Calculations on the etch step (*Si)2(*SiH)Ge(OH) + H2O(g) + H2O(g) → (*Si)(*SiH)Ge(OH)2 + *SiH + H2O(g) (H2O breaking the Ge-Si back bond, with a second H2O as the proton's relay) on dimerized Si0.5Ge0.5(100)-(2×1) with all dimer atoms singly capped by hydrogen (at the Ge that starts bonded to O at 1.81, Si at 2.40, Si at 2.41 and Si at 2.46 Å, whose 2.41 Å bond breaks, 1.22 nm² cell) with r2SCAN+rVV10 (remark: one random arrangement of the alloy) yield a bond length d_Ge–O in the product for the bond formed in the reaction of 1.80 Å and a bond length d_Si–H in the product for the bond formed in the reaction of 1.48 Å. Calculations on the reaction Mo(cht)(CO)3 → C10H7MoO3* + H* (by C-H scission, on the surface's metal atoms; Mo(cht)(CO)3 = tricarbonyl(cycloheptatriene)molybdenum) at a full inhibitor layer of butylphosphonic acid (bound by BuPO3H2 → PC4H10O3* + ½ H2; 5.6 per nm²) on clean TiN(100) (1.78 nm² cell, gas at 10 Pa) with transition-state theory on rev-vdW-DF2//r2SCAN+rVV10 (remark: not checked against measurements; a surface atom is drawn up, over an unknown barrier; from a constrained structure, not a true saddle; its electronic state is in doubt; with estimated vibrations) yield a log10 of the rate constant from the adsorbed state in s⁻¹ at 250 °C of -85.3.